DFT results

Calculations on an In atom (bonded to 6 O at 2.11 to 2.37 Å) in amorphous phase of In-Ga-Zn-O with 1:2:1 cation stoichiometry (non-defective cell, melt-quench realization 4) with LAK on r²SCAN geometries (remark: such values missed their lab check, which had only other elements; a learned potential made the glass) yield a ¹¹⁵In NQCC (C_Q) of 119 MHz.
With DFT (PBEsol), we obtain for iron on the indium site in indium arsenide (uncharged, 5 unpaired e⁻) (remark: the host's gap nearly or wholly closes in this functional) a spring constant along the Fe–As axis for each of the 4 nearest As atoms of 4.7 eV/Å².
With harmonic transition-state theory on optB88-vdW//rev-vdW-DF2, we obtain for the dissociation of SiClOH* into SiOH* and Cl* on Si-terminated hexagonal MoSi2(10-11) (remark: the same calculation in rev-vdW-DF2 missed its lab check on barriers) a lg(k_fwd/s⁻¹) at 200 °C of 9.6, a lg(k_fwd/s⁻¹) at 300 °C of 10.4, a lg(k_fwd/s⁻¹) at 400 °C of 10.9 and a log10 of the backward rate constant in site⁻¹ s⁻¹ at 300 °C and unit coverages of 7.2.
With r²SCAN+rVV10, we obtain for Si2Cl6 on an initially clean (010) face of NiSi, orthorhombic Pnma cell, shortest axis b (molecular adsorption, coverage 0.89 nm⁻²) (remark: the thin slab distorts; the surface is metastable, as it has a lower form; at best metastable, as a reacted form is lower in r2SCAN+rVV10) a slab deformation energy of 0.06 eV, an adsorbate deformation energy of 0.09 eV, an interaction energy (E_int) of the distorted fragments, adsorbate and surface of -0.93 eV and an E_ads,nl (nonlocal dispersion part of the adsorption energy) of -0.60 eV.
Calculations on an O vacancy near the interface of HfO2 on SiO2 on Si(110) (Hf-coordinated site (CN = 3) in a-HfO2, d = 1.5 Å from interface 2, the first SiO2/HfO2 junction) with r2SCAN meta-GGA (remark: one site in one model; a lower structure may be missing; the same calculation in HSE06 missed its lab check) yield an effective U for charge state +1 of 0.62 eV.
Calculations on the gas-phase dissociative electron attachment e⁻ + Ir(C5Me5)(CO) → Ir(CO)⁻ + C5Me5 with B2GP-PLYP-D3(BJ)//ωB97X-D3(BJ) (remark: not checked against measurements; a ground state's spin is unsure) yield a thermochemical threshold at 0 K of 2.04 eV.
Calculations on O2* → 2 O* on acac-precovered Rh(111) (1.9 acac/nm²) (1.57 nm² cell, acac: acetylacetonate) with r²SCAN+rVV10//rev-vdW-DF2 (remark: the same calculation in rev-vdW-DF2 missed its lab check on clean surfaces' barriers; any barrier to entering the layer is left out; the slab's lower magnetic state isn't used) yield an apparent activation barrier, referenced to the gas-phase reactant of -1.64 eV.
With r2SCAN meta-GGA, we obtain for an In atom (bonded to 5 O; 3.82 Å from the defect) at an O vacancy holding one H (charge -1; as H on metal; the missing O was bonded to 2 In and 2 Zn; nearest metals In at 1.6 Å, In at 1.9 Å, In at 2.5 Å, Zn at 2.5 Å and Zn at 2.8 Å) in amorphous phase of In-Ga-Zn-O with 5:1:6 cation stoichiometry (remark: such values missed their lab check, which had only other elements; a learned potential made the glass; it may ionize in a larger cell; metals trap two of the electrons, and in HSE06 such forms are almost never as stable as charge +1; includes a lasting rearrangement of the glass) a ¹¹⁵In NQCC (C_Q) of 234 MHz and an electric field gradient asymmetry parameter of 0.80.
With scalar-relativistic ωB97M-V, we obtain for a single gas-phase pair of neutral N and Se atoms (lowest-energy state found, zero impact parameter, as a function of c.m. collision energy) (remark: not checked against measurements) a turning-point distance for a collision energy of 1 eV of 1.312 Å, a turning-point distance for a collision energy of 3 eV of 1.267 Å, a turning-point distance for a collision energy of 10 eV of 1.167 Å, a turning-point distance for a collision energy of 30 eV of 1.022 Å, a turning-point distance for a collision energy of 100 eV of 0.812 Å and a turning-point distance for a collision energy of 300 eV of 0.592 Å.
With DFT (PBEsol), we obtain for Y-doped polar orthorhombic HfO2 (Pca2₁) with Y on 6.25% of cation sites and charge-compensating vacancies on 1.56% of O sites ((001)-oriented film, ε = 0% (biaxial), one Hf30Y2O63 special quasirandom structure, monodomain, x1 along the long cell axis, x3 along P referenced to fluorite) (remark: not checked against measurements) a piezoelectric tensor component e33 of -1.26 C/m², a piezoelectric tensor component e31 of -1.30 C/m², a piezoelectric tensor component e32 of -1.32 C/m², a piezoelectric tensor component e15 of -0.19 C/m² and a piezoelectric tensor component e24 of 0.65 C/m².
With DFT-LDA, we obtain for monolayer SnTe in the SnS structure (biaxially strained by -4%, initialized in a polar state and then relaxed) (remark: not checked against measurements; it has no polar well) an absolute VBM position (referenced to the vacuum above) of -3.546 eV and an E_CBM − E_vac (top side) of -3.287 eV.
With ωB97X-D3(BJ), we obtain for the gas-phase silylation TiI4 + SiHCl3 → Ti(SiCl3)I3 + HI an interatomic distance R(Ti-Si) of the newly created bond in the first product of 2.49 Å, a Mayer bond index for the Ti-Si bond formed in the first product of 0.90, a Hirshfeld charge of Ti in the first product of 0.17 e, a r(H–I) for the bond formed in the second product of 1.61 Å and a Mayer's bond order for the new hydrogen-iodine bond in the second-listed product of 0.99.
With LDA on r²SCAN+rVV10 geometries, we obtain for the 180° domain wall on (10-10) in wurtzite Ga0.685Sc0.315N (the zigzag inversion boundary IDB*, one random arrangement of 216 sites) (remark: not checked against measurements) a DW energy of 214 mJ/m² and a mean barrier for sideways motion of the flat domain wall by one step of 342 mJ/m².
With transition-state theory on r²SCAN+rVV10, we obtain for the reaction Mo(PhEt)2 → C16H19Mo* + H* (by C-H scission; Mo(PhEt)2 = bis(ethylbenzene)molybdenum) at a full inhibitor layer of butanal (bound by butanal → C4H7O* + ½ H2; 5.9 per nm²), less one molecule per cell, on clean molybdenum (110) surface (at a gas pressure of 10 Pa, in a 1.54 nm² simulation cell) (remark: not checked against measurements; assumes that the H is carried off; with estimated vibrations) a log10 of the net rate per site in s⁻¹ at 150 °C, ignoring competing reactions of -13.9, a log10 of the net rate per site in s⁻¹ at 250 °C, ignoring competing reactions of -11.7 and a log10 of the net rate per site in s⁻¹ at 350 °C, ignoring competing reactions of -10.1.
With r2SCAN meta-GGA, we obtain for slip by 1/2[1-10] on (111) in ZnS (F-43m) (in the shuffle set, under 3% tensile strain along the plane's normal, counting the work against that constant stress) (remark: not checked against measurements) an unstable SFE with out-of-plane relaxation only of 960 mJ/m², a normalised shear displacement at the peak of the γ-line, out-of-plane relaxation only of 0.5 and a theoretical shear strength from the maximum slope of the γ-surface slip path, with relaxation only perpendicular to the slip plane of 8.37 GPa.
With rev-vdW-DF2, we obtain for HN(CH3)2* → CH3NHCH2* + H* on Ru(10-11) (remark: this method missed its lab check) a forward activation barrier from the adsorbed reactant of 0.54 eV and an apparent activation barrier, referenced to the gas-phase reactant of -0.97 eV.
With ωB97M(2)//PBE0-D3(BJ), we obtain for the gas-phase reaction VOCl3 + HF → VOFCl2 + HCl (remark: not checked against measurements; the barrier from the reactants' complex may be much higher) an enthalpy of activation, ΔH‡, at T = 298 K for a single step, with separated reactants as the zero of enthalpy of 45.3 kJ/mol.
Calculations on the gas-phase reaction BiF3 + H2O → BiF2(OH) + HF with PBE0-D3(BJ) (remark: not checked against measurements) yield an enthalpy of reaction at 298 K of 25.9 kJ/mol and an entropy of reaction, ΔS_rxn (T = 298 K, P = 1 bar) of 4 J/(mol K).
Calculations on layered hexagonal (held flat) Al0.75Sc0.25N with Hf on 18.8% of the cation sites and compensating vacancies on 6.25% of the cation sites (stress-free, one quasi-random Al24Sc12Hf9N48 cell) with HSE06 on r²SCAN+rVV10 geometries (remark: not checked against measurements) yield a VBM relative to wurtzite, aligned at the anions of 0.31 eV and a conduction band minimum relative to that of the wurtzite phase, anion-aligned of -0.08 eV.
With RPBE//r²SCAN+rVV10, we obtain for the reaction C4H9S* + H2O → BuSH + OH* at a full inhibitor layer of butanethiol (bound by BuSH → C4H9S* + ½ H2; 6.1 per nm²) on bare Cu(111) (1.48 nm² cell) (remark: r2SCAN+rVV10 missed its lab check on layers' densities and losses; a higher saddle may lie on the way) an energy of the transition state with respect to the separated reactants of 1.86 eV and a largest step barrier relative to a minimum on the path of 0.80 eV.
With scalar-relativistic r²SCAN, we obtain for a single gas-phase pair of neutral Ar and Tl atoms (lowest electronic state found, unrestricted calculation) a net unpaired electron count at an internuclear distance of 0.7 Å of 1, a net unpaired electron count at an internuclear distance of 0.8 Å of 1, a net unpaired electron count at an internuclear distance of 0.9 Å of 1, a net unpaired electron count at an internuclear distance of 1 Å of 1, a net unpaired electron count at an internuclear distance of 1.1 Å of 1 and a net unpaired electron count at an internuclear distance of 1.2 Å of 1.
Calculations on splitting of chemisorbed CH3C(O)CHC(CH)O into adsorbed CH3C(O)CHC(C)O and a hydrogen adatom on Si-terminated CoSi2(111) with r²SCAN+rVV10//rev-vdW-DF2 (remark: not checked against measurements; the surface itself rearranges) yield a reaction energy relative to isolated adsorbed species, without coadsorbate interactions of 0.20 eV.
Calculations on Be-substituted rocksalt MgO (1 Be_Mg per 16-f.u. cell) ((001) film, biaxial ε∥ = +2%, SG Cm, pc axes a ≤ b) with DFT (PBEsol) (remark: the same calculation in r2SCAN+rVV10 missed its lab check; r2SCAN+rVV10 missed a lab check of how strain shifts anatase's soft mode) yield a wavenumber of the soft transverse optical phonon polarised along a of 343 cm-1, a frequency of the soft mode polarized along b of 343 cm-1, a soft phonon frequency for polarization along c of 400 cm-1, a soft-mode fraction of the ionic dielectric constant along a of 0.12, a fractional soft-mode contribution to ε_ion along b of 0.12 and a relative weight of the soft mode in the phonon part of the permittivity (E ∥ c) of 0.13.
With ωB97X-D3(BJ), we obtain for gaseous PH2I (name: iodophosphine) a ZPE correction of 0.496 eV.
With r²SCAN+rVV10, we obtain for the hydroxylated (0001) surface of α-Al2O3 (15.3 bridging OH per nm²) after OH-to-F exchange of 15.3 per nm² (in-plane supercell area: 1.37 nm2) a change in the vacuum level from the unmodified surface, with potentials aligned deep in the slab of 3.44 eV.
With DLPNO-CCSD(T)/CBS//B3LYP-D4 plus ωB97M-V/SMD solvation with no outer waters and a literature proton hydration energy, we obtain for the dissociation of [VO(O2)2(H2O)]⁻ into [VO(O2)2(OH)]²⁻ and H⁺ in water (ligand, in any protonation state: peroxide) (remark: the same calculation in ωB97M-V/SMD missed its lab check; the method's mean absolute error on like measurements is 4.4 log units; a large T1 diagnostic) a pKa (25 °C) of 11.9.
With optB88-vdW//rev-vdW-DF2, we obtain for Al(CH3)3(ads) on NiAl(110) with Al/Ni termination (remark: the same calculation in rev-vdW-DF2 missed its lab check) an adsorbate binding energy (negative = attractive) of -0.93 eV and a formation energy, ΔE_form, using solid Al, CH4 gas and H2 gas as references of 0.89 eV.
Calculations on adsorbed H2S on alpha-quartz SiO2(0001), 9.7 geminal SiOH/nm² (molecular adsorption, coverage 0.70 nm⁻²) with RPA@PBEsol//r²SCAN+rVV10 (remark: the same calculation in CCSD(T)-corrected RPA+rSE missed its lab check) yield an electronic adsorption energy ΔE_ads, exothermic negative of -0.17 eV.
Calculations on one Bi atom on free-standing monolayer h-BN with a six-atom hole (one ring) whose 6 rim atoms each carry one H with r²SCAN+rVV10 (remark: this method missed its lab check) yield a −ΔE_ads at the most stable site, relative to the free atom of 0.22 eV, an ETS − E_free atom for penetration through the sheet of 1.90 eV, an energy change on moving one Bi atom from the bulk to its most stable site of 2.32 eV, a ΔETS for passing through the sheet (ref. bulk Bi) of 4.44 eV, an energy at the most stable site relative to an adatom on the pristine sheet of -0.05 eV and an energy relative to an adatom on the pristine sheet at the transition state for passing through of 2.07 eV.
Calculations on the reaction Ir(hfac)(CO)2* → Ir(hfac)(CO)* + CO* on Ir(211) (hfac: hexafluoroacetylacetonate) with harmonic transition-state theory on rev-vdW-DF2 (remark: this method missed its lab check on barriers) yield a lg(k_fwd/s⁻¹) at 200 °C of 12.7, a lg(k_fwd/s⁻¹) at 300 °C of 12.8, a lg(k_fwd/s⁻¹) at 400 °C of 12.8, a log10 of the backward rate constant in site⁻¹ s⁻¹ at 300 °C and unit coverages of 6.0 and a log10 γ at 300 °C, γ = reaction probability per gas-surface collision of 0.0.
Calculations on the reaction Si-N + HF → Si-F + H-N of one molecule with one Si-N bond in amorphous phase of Hf2Si2O5N2 (one representative 1.7 Å bond, attacked Si coordinated by 2 O and 2 N, leaving N by 3 Si at 122° and 123° to that bond) with PBE0-D3(BJ) on r²SCAN+rVV10 geometries (remark: a learned potential made the glass; the attacked bond doesn't fully break; a higher saddle may lie on the way) yield a theoretical Eg(Γ) at the transition state of 4.94 eV.
Calculations on germanium on the silicon site in 3C-silicon carbide (F-43m) with DD-RSH-CAM yield an only thermodynamically stable charge state of 0.00 e.